compound; space group; functional; D_calc [g/cm³]; average nearest-neighbor distance [angstrom]; lattice constant a [angstrom]; length of lattice vector b [angstrom]; cell parameter along the c axis [angstrom]; average Au-site bond length (12 nearest neighbors) [angstrom]
TaAu2; Immm, No. 71; r²SCAN; 18.57; 2.804; 2.936; 4.148; 8.444; 2.896